When the point defect Al$_{\mathrm{i}}$ in HfO$_2$ (hafnium(IV) oxide) in Pca2$_1$ is calculated with DD-RSH-CAM (remark: a lower state may be missing; this method missed its lab check), the ε(1+/3+) − E$_v$ is 5.41 eV, the E$_c$ − ε(1+/3+) is 1.69 eV, the ε(1-/1+) − E$_v$ is 5.77 eV and the E$_c$ − ε(1-/1+) is 1.34 eV.
When the point defect Co$_{\mathrm{Zr}}$ in monoclinic zirconium(IV) oxide in P2$_1$/c is calculated with r2SCAN with HSE06 band edges (remark: less sure for a partly filled d or f shell; a charge may not be stable; the carriers may be the host's own; the host's gap may be too narrow; this method missed its lab check), the ε(2+/3+) − E$_v$ is 0.30 eV and the E$_c$ − ε(2+/3+) is 4.91 eV.
When free-standing GaSe monolayer with an Ni adatom is calculated with dielectric-dependent range-separated hybrid r2SCAN (remark: the same atoms are lower as another defect; such values missed their lab check), the ε(0/1+) − E$_v$ is 1.72 eV, the E$_c$ − ε(0/1+) is 2.02 eV, the defect level ε(+1/0) with respect to the vacuum level is -5.07 eV, the ε(1-/0) − E$_v$ is 2.67 eV, the E$_c$ − ε(1-/0) is 1.07 eV and the defect level ε(0/-1) with respect to the vacuum level is -4.13 eV.
When the point defect Au$_{\mathrm{C}}$ in 3C-carborundum in F$\bar{4}$3m is calculated with G₀W₀@r2SCAN + r2SCAN relaxation energies (remark: spin-orbit coupling matters here, and is left out; less sure for a partly filled d or f shell; an unsure finite-size correction; not converged with the cell's size; not checked against measurements), the ε(2+/3+) − E$_v$ is 1.29 eV.
When Cl on Si's site in diamond cubic Si in Fd-3m (net spin 0 μB at charge +1 and 1 μB at charge 0) is calculated with HISS (remark: the spin is unsure; may be a broken-symmetry spin state; this method missed its lab check), the ε(0/1+) − E$_v$ is 0.92 eV and the E$_c$ − ε(0/1+) is 0.50 eV.
When Hf adatom on free-standing monolayer 2H-MoS$_2$ is calculated with r2SCAN+rVV10 with spin–orbit coupling (remark: the same atoms are lower as another defect; such values missed their lab check), the ε(1-/0) − E$_v$ is 2.01 eV, the E$_c$ − ε(1-/0) is -0.28 eV and the defect level ε(0/-1) with respect to the vacuum level is -4.11 eV.
We ran HSE06 on the point defect V$_{\mathrm{As}}$ in cubic boron monoarsenide in F$\bar{4}$3m (ground-state configuration in each charge state) (remark: the same atoms are lower as another defect; not checked against measurements) and found that its ε(0/1+) − E$_v$ is 0.86 eV, its pressure dependence of the (+1/0) level above E$_V$, d(E$_T$ − E$_V$)/dP is -7 meV/GPa and its rate of change with pressure of E$_C$ − E$_T$ for the (+1/0) level is 0 meV/GPa.
When free-standing hexagonal BN monolayer with one N atom replaced by W is calculated with r2SCAN+rVV10 (remark: such values missed their lab check), the ε(0/1+) − E$_v$ is 0.26 eV, the defect level ε(+1/0) with respect to the vacuum level is -5.78 eV, the ε(1-/0) − E$_v$ is 3.50 eV and the defect level ε(0/-1) with respect to the vacuum level is -2.54 eV.
When the point defect Pd$_{\mathrm{i}}$ in A-lanthanum sesquioxide is calculated with G₀W₀@r2SCAN + r2SCAN relaxation energies (remark: a lower state may be missing; less sure for a partly filled d or f shell; r2SCAN misplaces the host's 4f levels; the host's gap may be too narrow; not converged with the cell's size; not checked against measurements), the ε(1+/2+) − E$_v$ is 2.06 eV and the ε(0/1+) − E$_v$ is 2.61 eV.
When interstitial O in amorphous In-Ga-Zn oxide (In:Ga:Zn = 4:1:1) (at a site where it rests at charge 0 as a peroxide ion, with O bonded to In at 2.22 Å, In at 2.30 Å, In at 2.30 Å, and O bonded to In at 2.16 Å, In at 2.17 Å) is calculated with r2SCAN (remark: a learned potential made the glass; not checked against measurements, and a related check on crystals missed; one site in one model; includes a lasting rearrangement of the glass), the ε(2-/0) − E$_v$ is 0.71 eV.
When the point defect V$_{\mathrm{O}}$ in monoclinic gallium sesquioxide (at the O site with 4 Ga neighbors (average distance 2.01 Å), spin moment 0 μB in the +2 charge state and 1 μB in the +1 charge state, with the +1 charge state in a metastable structure) is calculated with HISS (remark: one charge is never the lowest (negative U); this method missed its lab check), the ε(1+/2+) − E$_v$ is 4.72 eV and the E$_c$ − ε(1+/2+) is 0.67 eV.
We ran HSE06 on the point defect Si$_{\mathrm{i}}$ in Pb$_2$ZrTiO$_6$ (lead zirconate titanate 50/50) in R3m (remark: a lower state may be missing; the host's gap is unsure; this method missed its lab check) and found that its ε(2+/4+) − E$_v$ is 3.03 eV and its E$_c$ − ε(2+/4+) is 0.90 eV.
We ran HSE06 on Os substitutional at the W site of freestanding single-layer 2H-WSe$_2$ (remark: such values missed their lab check) and found that its ε(1+/2+) − E$_v$ is -0.07 eV, its E$_c$ − ε(1+/2+) is 2.15 eV, its defect level ε(+2/+1) with respect to the vacuum level is -5.55 eV, its ε(0/1+) − E$_v$ is 0.69 eV, its E$_c$ − ε(0/1+) is 1.39 eV and its defect level ε(+1/0) with respect to the vacuum level is -4.79 eV.
We ran r2SCAN on the point defect O$_{\mathrm{As}}$ in B3 aluminium arsenide (ground-state configuration in each charge state) (remark: not checked against measurements) and found that its ε(1-/0) − E$_v$ is 1.25 eV, its pressure dependence of the (0/-1) level above E$_V$, d(E$_T$ − E$_V$)/dP is -18 meV/GPa and its rate of change with pressure of E$_C$ − E$_T$ for the (0/-1) level is -1 meV/GPa.
We ran HSE06 on the point defect Ru$_{\mathrm{Al}}$ in wurtzite aluminium nitride (spin magnetic moments of 1 and 2 μB in charge states 0 and -1, respectively) (remark: the spin is unsure) and found that its ε(1-/0) − E$_v$ is 3.48 eV and its E$_c$ − ε(1-/0) is 2.12 eV.
We ran DD-RSH-CAM on the point defect Cr$_{\mathrm{i}}$ in cubic diamond (carbon) (remark: a lower state may be missing; less sure for a partly filled d or f shell; a charge may not be stable; this method missed its lab check) and found that its ε(2-/1-) − E$_v$ is 5.51 eV and its E$_c$ − ε(2-/1-) is 0.05 eV.